DFT results

With r2SCAN, we obtain for cubic Zr3TaC4 (Pm-3m, No. 221) (remark: doubtful: it includes the strain energy of another functional's geometry) an energy of mixing from ZrC and TaC in the Fm-3m structure of -15.03 meV/atom.